Within optB88-vdW, a (001)-oriented V2Pt surface [Fmmm, no. 69] (5.9 Å thick) is found to have a WF of 4.59 eV.